Relaxed structures from a DFT study of these cases:
- an O vacancy with added H near the interface of amorphous ZrO2 on amorphous Al2O3
- an O vacancy near the interface of amorphous ZrO2 on amorphous Al2O3

They can include metastable forms and reference structures, such as a clean host or a free molecule. Learned potentials proposed many of the starting structures, and made any amorphous part.

A periodic cell (Al52HO157Zr40, charge -1), relaxed in HSE06:
250
Lattice="11 0 0 0 11 0 0 0 23.5601" pbc="T T T"
O 0.706 4.508 0.146
Al 3.279 7.132 0.073
Zr 0.019 6.552 0.168
Zr 4.623 2.241 0.428
Zr 1.097 9.464 0.39
O 9.603 3.083 0.516
O 3.73 5.408 0.539
O 7.122 7.257 0.486
O 2.283 0.151 0.571
Zr 8.116 1.79 0.802
Zr 4.47 9.98 1.032
O 10.091 8.273 1.056
Zr 8.041 8.907 1.055
O 1.664 7.553 1.242
O 4.372 7.755 1.413
O 8.57 10.941 1.391
O 7.406 4.988 1.607
O 0.852 1.954 1.672
O 6.302 9.803 1.723
Zr 5.324 5.768 1.901
O 4.341 1.056 1.983
O 4.98 3.654 2.003
O 10.234 5.855 2.1
Zr 10.99 3.823 2.175
O 0.742 9.8 2.374
O 6.94 1.62 2.548
O 3.298 9.854 2.659
Zr 2.058 0.584 2.759
O 1.574 4.319 3.123
Zr 10.628 8.039 3.07
O 8.481 8.947 3.105
Zr 2.964 7.911 3.219
Zr 8.246 5.335 3.43
O 3.91 6.114 3.361
O 6.63 6.698 3.37
Zr 7.394 10.79 3.401
Zr 5.166 2.375 3.597
O 9.464 3.595 3.563
O 1.248 7.073 3.889
O 3.268 1.588 4.094
O 9.033 0.691 4.193
O 6.927 3.917 4.22
O 9.38 6.946 4.374
O 6.08 9.591 4.442
O 0.961 0.712 4.453
Zr 2.669 4.98 4.634
O 4.403 3.895 4.708
Zr 7.462 7.965 4.873
Zr 8.34 2.475 5.007
O 10.896 8.943 4.958
O 6.475 1.439 5.091
O 3.468 8.425 5.068
Zr 10.371 10.81 5.536
O 1.825 3.396 5.675
O 7.534 5.97 5.672
O 8.491 9.608 5.689
Zr 2.302 1.391 5.956
Zr 5.825 4.766 5.998
Zr 10.92 7.156 6.084
Zr 4.768 9.469 6.118
O 1.631 5.938 6.169
O 4.119 0.435 6.271
O 9.994 1.89 6.259
O 10.248 5.177 6.295
O 4.172 5.929 6.421
O 6.48 8.323 6.628
O 7.769 3.461 6.682
O 1.242 10.866 6.763
O 4.931 3.294 7.213
Zr 0.779 4.138 7.254
Zr 5.728 1.427 7.471
Zr 8.536 5.228 7.504
O 1.106 8.09 7.456
O 7.757 0.808 7.65
O 9.404 7.292 7.638
Zr 7.781 9.7 7.605
O 9.891 10.447 7.588
Zr 2.907 6.906 7.693
O 1.592 2.311 7.919
O 6.473 5.307 7.945
O 3.736 8.764 7.882
O 5.8 10.369 7.876
Zr 9.535 1.61 8.255
O 10.057 3.712 8.396
Zr 0.718 9.885 8.457
O 1.576 5.468 8.552
O 4.025 1.018 8.861
Zr 5.194 4.254 9.078
O 6.201 2.399 9.231
O 4.128 6.046 9.417
O 10.942 0.705 9.518
O 8.642 5.549 9.521
O 8.32 9.243 9.504
Zr 4.307 10.048 9.491
O 3.303 3.645 9.741
O 2.191 10.465 9.741
Zr 2.323 1.807 9.775
Zr 9.462 7.43 9.882
O 5.702 8.471 9.937
O 0.062 8.706 10.04
O 8.951 2.213 10.109
O 2.355 7.427 10.278
Zr 2.268 5.345 10.471
O 0.918 3.758 10.634
Zr 9.649 4.072 10.624
O 5.818 10.91 10.698
Zr 5.717 1.875 11.135
O 5.717 4.036 11.079
O 10.63 6.083 11.093
Zr 4.539 7.402 11.131
Zr 7.193 9.506 11.259
O 3.783 1.642 11.447
O 3.635 9.229 11.409
Zr 10.172 0.844 11.456
O 8.327 7.705 11.477
Zr 1.573 8.952 11.548
O 1.353 1.44 11.697
O 8.215 0.348 11.888
O 8.306 4.458 12.128
O 10.242 2.727 12.227
Al 6.583 5.046 12.223
O 3.313 5.938 12.192
Al 0.943 3.168 12.335
H 5.786 8.387 12.273
O 10.983 10.12 12.283
Al 2.785 1.215 12.88
Al 10.832 6.264 12.853
O 6.503 2.059 12.969
O 1.178 7.456 12.992
Al 7.652 7.327 13.132
O 0.745 4.775 13.202
O 7.575 9.149 13.301
O 2.131 10.49 13.412
Al 8.126 1.299 13.512
O 2.236 2.864 13.546
O 9.198 6.305 13.698
O 4.275 0.644 13.821
O 9.848 0.751 13.831
Al 2.79 6.588 13.794
O 6.651 4.636 14.001
Al 8.431 4.541 14.073
O 3.558 8.196 14.135
Al 0.338 10.676 14.053
Al 5.657 1.506 14.431
O 8.676 2.816 14.425
Al 3.615 10.021 14.413
O 4.43 5.893 14.648
O 7.071 0.45 14.759
Al 1.541 4.064 14.825
O 6.809 7.357 14.908
Al 6.972 9.661 14.867
O 0.854 1.181 15.104
Al 10.234 2.117 15.074
O 1.986 5.811 15.237
Al 4.942 7.568 15.163
Al 5.449 4.629 15.267
O 5.247 9.492 15.352
O 10.812 9.644 15.396
O 5.253 2.831 15.549
O 10.846 3.826 15.48
O 8.435 5.211 15.964
O 8.24 9.163 15.988
O 3.096 10.782 15.95
Al 8.222 7.301 16.107
Al 2.203 1.32 16.215
O 2.4 3.173 16.164
O 9.994 7.075 16.399
O 9.629 1.232 16.493
Al 10.238 5.175 16.593
Al 9.342 10.435 16.578
Al 0.057 8.461 16.68
O 4.354 7.396 16.831
O 5.849 4.881 17.049
Al 2.242 6.233 16.975
Al 4.359 10.32 17.181
Al 5.51 2.44 17.317
O 1.626 7.907 17.335
O 5.29 0.765 17.427
O 7.253 2.866 17.546
Al 7.638 4.681 17.504
O 0.711 5.483 17.527
O 7.361 7.116 17.685
Al 8.521 1.683 17.752
O 10.395 9.717 17.824
O 8.054 0.006 17.855
O 2.466 1.529 17.93
Al 2.524 3.374 17.954
Al 5.63 7.632 17.987
O 9.578 4.374 18.111
O 3.181 5.176 18.053
O 5.572 9.364 18.171
O 2.985 10.062 18.393
O 4.39 3.17 18.578
Al 4.886 4.988 18.613
Al 2.132 8.648 18.87
Al 6.916 10.232 18.901
O 1.154 3.537 19.135
Al 0.135 5.039 19.209
O 9.133 2.065 19.331
O 7.606 5.108 19.256
O 5.297 6.588 19.344
Al 2.669 0.5 19.442
Al 10.694 10.374 19.438
Al 8.006 6.94 19.459
O 9.735 6.838 19.669
O 7.665 8.831 19.694
O 0.851 0.629 19.759
Al 8.8 3.836 19.775
O 0.68 8.975 19.847
O 1.123 6.228 20.155
O 3.037 7.916 20.166
O 6.684 0.412 20.277
Al 0.984 2.307 20.395
O 5.319 4.439 20.441
O 2.736 1.997 20.461
Al 3.958 3.216 20.569
Al 0.009 7.536 20.604
O 9.439 10.786 20.576
Al 8.244 1.277 20.706
O 10.242 4.228 20.744
O 3.731 10.629 20.752
O 7.804 3.034 21.039
Al 2.685 6.304 21.004
Al 5.701 6.078 21.167
O 7.245 6.955 21.163
O 2.964 4.521 21.343
Al 5.251 0.282 21.438
Al 7.23 8.688 21.401
Al 3.945 8.876 21.383
O 5.044 2.224 21.586
O 5.644 9.36 21.686
Al 6.354 3.46 21.838
O 4.306 6.947 21.93
O 0.433 2.407 22.103
O 0.041 8.042 22.307
Al 9.493 10.632 22.328
O 8.437 1.02 22.479
Al 10.324 3.849 22.56
O 6.371 5.068 22.583
O 8.373 9.297 22.592
O 1.933 6.343 22.652
O 9.393 5.488 22.956
O 3.103 8.928 23.042
Al 2.471 4.545 23.112
O 0.027 10.94 23.081
O 5.059 0.35 23.213
O 2.751 2.776 23.441
Al 1.248 1.542 23.504
O 6.556 2.696 23.495
Al 7.725 5.692 23.536

A periodic cell (Al52HO157Zr40, charge -1), relaxed in HSE06:
250
Lattice="11 0 0 0 11 0 0 0 23.5601" pbc="T T T"
Al 3.273 7.137 0.08
O 0.701 4.514 0.152
Zr 0.013 6.56 0.163
Zr 4.623 2.238 0.418
Zr 1.096 9.472 0.4
O 9.601 3.086 0.525
O 3.722 5.413 0.549
O 7.121 7.272 0.478
O 2.282 0.155 0.579
Zr 8.117 1.786 0.798
Zr 4.479 9.978 1.047
O 10.095 8.284 1.061
Zr 8.041 8.923 1.063
O 1.654 7.558 1.254
O 4.37 7.755 1.425
O 8.58 10.941 1.393
O 7.405 5.003 1.597
O 0.861 1.96 1.679
O 6.304 9.81 1.75
Zr 5.322 5.765 1.897
O 4.327 1.059 1.982
O 4.984 3.651 1.998
O 10.223 5.859 2.107
Zr 0.004 3.827 2.173
O 0.744 9.816 2.386
O 6.936 1.604 2.538
O 3.305 9.851 2.68
Zr 2.08 0.591 2.761
O 1.581 4.324 3.14
Zr 10.64 8.051 3.071
O 8.49 8.951 3.112
Zr 2.98 7.912 3.247
Zr 8.268 5.344 3.405
O 3.922 6.112 3.373
O 6.641 6.704 3.37
Zr 7.416 10.797 3.445
Zr 5.186 2.366 3.584
O 9.481 3.61 3.565
O 1.256 7.095 3.902
O 3.3 1.574 4.113
O 9.078 0.728 4.166
O 6.944 3.917 4.203
O 9.39 6.954 4.377
O 0.99 0.725 4.465
O 6.073 9.573 4.457
Zr 2.693 4.966 4.649
O 4.43 3.887 4.705
Zr 7.471 7.959 4.859
Zr 8.361 2.494 5.004
O 10.888 8.95 4.976
O 6.523 1.414 5.067
O 3.482 8.402 5.116
Zr 10.398 10.832 5.519
O 8.471 9.683 5.642
O 1.855 3.384 5.691
O 7.54 5.978 5.672
Zr 2.336 1.377 5.971
Zr 5.86 4.743 5.985
Zr 10.921 7.157 6.093
Zr 4.797 9.451 6.148
O 1.629 5.923 6.171
O 4.153 0.411 6.292
O 10.006 1.91 6.27
O 10.245 5.178 6.298
O 4.178 5.895 6.431
O 6.53 8.32 6.641
O 7.76 3.49 6.668
O 1.266 10.857 6.773
O 4.944 3.275 7.206
Zr 0.773 4.133 7.244
Zr 5.745 1.418 7.517
Zr 8.541 5.263 7.516
O 1.137 8.084 7.459
O 9.413 7.306 7.631
Zr 7.828 9.71 7.572
O 9.913 10.456 7.569
O 7.781 0.819 7.689
Zr 2.916 6.885 7.689
O 1.573 2.302 7.923
O 6.48 5.317 7.949
O 5.836 10.346 7.909
O 3.809 8.719 7.963
Zr 9.572 1.608 8.266
O 10.037 3.728 8.406
Zr 0.721 9.862 8.461
O 1.589 5.44 8.559
O 4.036 1.025 8.859
Zr 5.181 4.262 9.05
O 6.211 2.438 9.242
O 4.1 6.034 9.398
O 10.97 0.691 9.528
O 8.645 5.588 9.549
O 8.391 9.255 9.479
Zr 4.327 10.077 9.532
O 2.206 10.471 9.708
Zr 2.292 1.786 9.77
O 3.31 3.619 9.767
Zr 9.423 7.432 10.007
O 9.012 2.188 10.139
O 0.057 8.682 10.058
O 5.774 8.549 10.23
O 2.332 7.393 10.321
Zr 2.227 5.294 10.495
O 5.879 0.022 10.61
O 0.936 3.666 10.599
Zr 9.667 4.073 10.629
Zr 5.656 1.946 11.15
O 5.674 4.069 11.074
O 10.669 6.032 11.109
Zr 4.406 7.365 11.094
Zr 7.309 9.704 11.172
O 3.751 1.576 11.449
O 3.597 9.24 11.414
Zr 10.217 0.895 11.485
O 8.277 7.814 11.605
Zr 1.536 8.945 11.586
O 1.35 1.396 11.71
O 8.251 0.392 11.923
O 8.296 4.404 12.072
Al 6.628 5.015 12.193
O 3.354 5.922 12.192
O 10.295 2.78 12.277
Al 1.017 3.128 12.339
O 10.95 10.119 12.293
H 5.178 7.74 12.824
Al 2.787 1.147 12.902
Al 10.947 6.162 12.882
Al 6.93 7.437 12.939
O 6.469 2.051 12.971
O 1.208 7.44 12.973
O 1.025 4.762 13.106
O 6.93 9.263 13.127
O 2.092 10.467 13.431
Al 8.107 1.325 13.547
O 2.265 2.762 13.585
O 4.263 0.581 13.841
O 9.839 0.765 13.83
O 9.534 5.964 13.839
Al 2.787 6.56 13.809
Al 8.486 4.543 14.05
O 6.681 4.66 13.976
Al 0.312 10.679 14.078
O 3.385 8.194 14.324
Al 5.621 1.489 14.439
O 8.656 2.817 14.442
Al 3.538 9.996 14.48
O 4.418 5.885 14.657
O 7.047 0.455 14.77
Al 1.585 4.035 14.829
O 6.728 7.404 14.849
Al 6.842 9.675 14.845
O 0.822 1.169 15.138
Al 10.227 2.125 15.084
Al 5.475 4.636 15.245
Al 4.849 7.57 15.205
O 1.98 5.786 15.251
O 10.87 3.817 15.442
O 10.781 9.635 15.396
O 5.244 2.848 15.518
O 5.161 9.495 15.455
O 8.204 9.169 15.844
O 8.378 5.246 15.981
Al 8.178 7.292 16.049
O 3.033 10.793 15.984
Al 2.167 1.325 16.248
O 2.41 3.163 16.185
O 9.943 7.103 16.415
O 9.584 1.217 16.477
Al 10.213 5.205 16.53
Al 9.294 10.416 16.537
Al 0.028 8.46 16.689
O 4.315 7.357 16.881
O 5.829 4.863 17.048
Al 2.225 6.239 16.982
Al 4.335 10.33 17.183
Al 5.478 2.466 17.296
O 1.599 7.913 17.344
O 5.245 0.792 17.373
O 7.226 2.854 17.539
Al 7.627 4.66 17.498
O 0.678 5.494 17.505
Al 8.476 1.653 17.737
O 7.323 7.172 17.658
O 10.341 9.722 17.814
O 8.002 10.974 17.822
O 2.429 1.537 17.96
Al 2.506 3.379 17.973
Al 5.603 7.651 18.008
O 9.56 4.363 18.08
O 3.15 5.179 18.079
O 5.532 9.381 18.21
O 2.965 10.07 18.411
O 4.369 3.174 18.586
Al 4.866 4.997 18.609
Al 2.113 8.652 18.874
Al 6.904 10.216 18.919
O 1.128 3.549 19.137
Al 0.101 5.051 19.182
O 7.593 5.114 19.236
O 9.1 2.047 19.31
O 5.289 6.589 19.358
Al 7.988 6.941 19.436
Al 10.668 10.38 19.424
Al 2.643 0.502 19.461
O 9.719 6.822 19.653
O 7.657 8.822 19.707
O 0.824 0.631 19.776
Al 8.785 3.826 19.752
O 0.65 8.976 19.834
O 1.101 6.224 20.154
O 3.014 7.92 20.176
O 6.668 0.412 20.278
Al 0.961 2.319 20.396
O 5.311 4.436 20.446
O 2.714 2.005 20.476
Al 3.945 3.217 20.57
Al 10.986 7.533 20.592
O 9.416 10.783 20.568
Al 8.228 1.277 20.702
O 10.219 4.213 20.736
O 3.713 10.631 20.772
O 7.785 3.034 21.024
Al 2.663 6.305 21.003
Al 5.688 6.078 21.169
O 7.242 6.941 21.165
O 2.955 4.526 21.348
Al 5.241 0.276 21.443
Al 7.224 8.673 21.415
Al 3.934 8.874 21.39
O 5.028 2.224 21.595
O 5.637 9.355 21.686
Al 6.343 3.463 21.833
O 4.295 6.952 21.936
O 0.425 2.414 22.113
O 0.022 8.036 22.298
Al 9.491 10.632 22.319
O 8.439 1.024 22.475
Al 10.312 3.851 22.558
O 6.354 5.069 22.591
O 8.368 9.302 22.597
O 1.925 6.349 22.659
O 9.388 5.49 22.955
Al 2.466 4.549 23.114
O 3.098 8.931 23.056
O 0.026 10.939 23.076
O 5.067 0.344 23.222
O 2.75 2.781 23.446
Al 1.247 1.548 23.506
O 6.556 2.696 23.491
Al 7.716 5.708 23.519

A periodic cell (Al52O157Zr40, charge -2), relaxed in r2SCAN:
249
Lattice="11 0 0 0 11 0 0 0 23.5601" pbc="T T T"
O 0.712 4.504 0.118
Zr 0.029 6.552 0.15
Al 3.288 7.127 0.055
Zr 4.628 2.252 0.42
Zr 1.112 9.458 0.371
O 2.306 0.146 0.548
O 9.607 3.092 0.5
O 3.73 5.395 0.515
O 7.105 7.242 0.504
Zr 8.127 1.782 0.815
O 10.103 8.276 1.036
Zr 4.487 9.977 1.019
Zr 8.044 8.915 1.06
O 1.689 7.537 1.223
O 4.39 7.755 1.383
O 8.629 10.926 1.353
O 0.85 1.94 1.646
O 7.429 4.958 1.602
O 6.318 9.822 1.738
Zr 5.342 5.776 1.874
O 4.34 1.057 1.972
O 4.991 3.653 1.995
O 10.243 5.86 2.089
Zr -0.001 3.812 2.16
O 0.765 9.778 2.374
O 6.942 1.588 2.535
O 3.324 9.855 2.658
Zr 2.073 0.584 2.754
O 1.608 4.31 3.073
Zr 10.623 8.014 3.059
O 8.49 8.926 3.1
Zr 2.957 7.907 3.207
O 3.922 6.114 3.345
Zr 8.241 5.302 3.446
O 6.622 6.687 3.352
Zr 7.395 10.771 3.477
Zr 5.18 2.362 3.59
O 9.48 3.579 3.561
O 1.244 7.029 3.867
O 3.282 1.583 4.088
O 9.084 0.705 4.153
O 6.916 3.872 4.221
O 0.97 0.709 4.447
O 9.365 6.919 4.373
O 6.029 9.526 4.422
Zr 2.657 4.992 4.63
O 4.388 3.878 4.703
Zr 7.437 7.929 4.868
O 6.518 1.35 5.049
Zr 8.355 2.458 5.019
O 10.881 8.922 4.951
O 3.401 8.413 5.074
Zr 10.384 10.798 5.524
O 1.809 3.376 5.628
O 8.43 9.66 5.617
O 7.505 5.925 5.658
Zr 2.321 1.379 5.972
Zr 5.772 4.748 6.024
Zr 10.872 7.12 6.081
Zr 4.74 9.429 6.125
O 4.139 0.408 6.231
O 1.586 5.916 6.164
O 10.018 1.9 6.267
O 10.189 5.127 6.258
O 4.135 5.926 6.406
O 6.465 8.268 6.626
O 7.728 3.403 6.711
O 1.263 10.836 6.756
O 4.874 3.258 7.233
Zr 0.742 4.091 7.22
Zr 5.709 1.39 7.5
Zr 8.496 5.196 7.516
O 1.05 8.066 7.462
O 9.346 7.276 7.588
Zr 7.768 9.666 7.59
O 9.888 10.419 7.564
O 7.747 0.783 7.659
Zr 2.845 6.88 7.744
O 1.591 2.286 7.902
O 3.696 8.743 7.891
O 5.788 10.322 7.876
O 6.433 5.282 7.965
Zr 9.514 1.599 8.267
O 10.024 3.704 8.403
O 1.563 5.372 8.527
Zr 0.716 9.866 8.465
O 3.969 0.933 8.812
Zr 5.143 4.228 9.136
O 6.176 2.349 9.249
O 4.095 6.038 9.443
O 10.927 0.705 9.525
O 8.609 5.543 9.535
O 8.303 9.2 9.461
Zr 4.292 9.953 9.533
Zr 2.355 1.797 9.774
O 3.261 3.631 9.785
O 2.175 10.395 9.822
Zr 9.438 7.434 9.885
O 5.737 8.422 9.934
O 10.963 8.783 10.049
O 8.915 2.215 10.12
O 2.089 7.412 10.1
Zr 2.211 5.431 10.498
O 0.861 3.799 10.642
Zr 9.655 4.08 10.63
O 5.8 10.861 10.666
O 5.709 3.949 11.116
O 10.619 6.099 11.109
Zr 5.852 1.801 11.193
Zr 4.822 7.319 11.289
Zr 7.195 9.481 11.263
O 3.866 1.59 11.432
O 3.661 9.066 11.434
Zr 10.132 0.846 11.474
O 8.388 7.724 11.525
Zr 1.568 8.917 11.497
O 1.384 1.47 11.687
O 8.117 0.482 11.928
O 8.306 4.448 12.154
Al 6.578 4.989 12.229
O 3.28 6.051 12.193
O 10.249 2.717 12.261
Al 0.952 3.185 12.325
O 10.982 10.139 12.287
Al 2.823 1.238 12.853
Al 10.782 6.288 12.875
O 1.139 7.475 13.023
O 6.494 2.144 13.076
Al 7.486 7.395 13.101
O 0.734 4.798 13.205
O 7.544 9.218 13.34
O 2.145 10.522 13.402
O 2.274 2.904 13.526
Al 8.111 1.346 13.575
O 9.153 6.325 13.723
O 4.295 0.654 13.835
Al 2.739 6.653 13.797
O 9.825 0.748 13.864
O 6.652 4.676 14.03
Al 0.351 10.695 14.04
Al 8.432 4.581 14.096
O 3.538 8.231 14.186
Al 3.599 10.049 14.417
Al 5.644 1.533 14.487
O 8.689 2.855 14.47
O 4.413 5.912 14.653
O 7.066 0.495 14.843
Al 1.557 4.098 14.81
O 6.774 7.382 14.938
Al 6.963 9.703 14.908
O 0.869 1.218 15.078
Al 10.252 2.143 15.078
O 1.978 5.845 15.243
Al 4.925 7.582 15.183
Al 5.436 4.653 15.282
O 5.233 9.523 15.421
O 10.836 9.668 15.397
O 10.87 3.848 15.49
O 5.23 2.858 15.596
O 8.445 5.235 15.977
O 8.252 9.176 15.997
O 3.091 10.812 15.953
Al 8.235 7.308 16.08
Al 2.209 1.351 16.204
O 2.413 3.206 16.156
O 10.013 7.089 16.394
O 9.673 1.255 16.511
Al 10.262 5.198 16.592
Al 9.362 10.453 16.569
Al 0.072 8.475 16.673
O 4.327 7.393 16.855
Al 2.278 6.263 16.977
O 5.857 4.915 17.062
Al 4.382 10.316 17.154
Al 5.521 2.441 17.346
O 1.64 7.93 17.329
O 5.305 0.764 17.452
Al 7.645 4.707 17.507
O 0.739 5.503 17.529
O 7.264 2.884 17.561
O 7.375 7.127 17.677
O 8.068 0.029 17.847
Al 8.546 1.704 17.752
O 10.397 9.72 17.824
O 2.478 1.555 17.922
Al 2.527 3.398 17.946
Al 5.638 7.633 17.985
O 9.599 4.391 18.112
O 3.196 5.189 18.071
O 5.583 9.362 18.175
O 3.007 10.077 18.378
O 4.401 3.177 18.593
Al 4.902 4.998 18.628
Al 2.155 8.666 18.858
Al 6.926 10.247 18.885
O 1.16 3.546 19.13
Al 0.149 5.054 19.2
O 9.163 2.079 19.334
O 7.622 5.126 19.261
Al 2.689 0.511 19.425
O 5.316 6.6 19.353
Al 8.022 6.962 19.449
Al 10.704 10.379 19.434
O 0.864 0.635 19.736
O 9.752 6.865 19.65
O 7.685 8.849 19.685
Al 8.817 3.853 19.773
O 0.709 8.993 19.844
O 1.139 6.243 20.14
O 3.065 7.92 20.142
O 6.701 0.426 20.265
Al 0.99 2.307 20.38
O 5.341 4.446 20.443
O 2.744 1.999 20.462
Al 3.974 3.214 20.555
Al 0.028 7.554 20.591
O 9.455 10.793 20.578
Al 8.263 1.287 20.703
O 10.254 4.261 20.738
O 3.748 10.636 20.741
O 7.823 3.049 21.038
Al 2.703 6.307 20.98
Al 5.723 6.087 21.169
O 7.268 6.963 21.161
O 2.974 4.521 21.316
Al 5.271 0.293 21.429
Al 7.249 8.697 21.391
Al 3.962 8.881 21.368
O 5.063 2.224 21.567
O 5.661 9.364 21.681
Al 6.369 3.466 21.837
O 4.322 6.949 21.922
O 0.425 2.406 22.08
O 0.058 8.065 22.291
Al 9.498 10.636 22.337
O 8.434 1.021 22.471
Al 10.326 3.852 22.544
O 6.377 5.075 22.589
O 1.944 6.344 22.624
O 8.392 9.287 22.583
O 9.393 5.496 22.939
O 3.108 8.923 23.015
Al 2.473 4.54 23.087
O 0.046 10.957 23.063
O 5.094 0.356 23.205
O 2.746 2.768 23.411
Al 1.251 1.526 23.477
O 6.569 2.705 23.488
Al 7.735 5.69 23.542
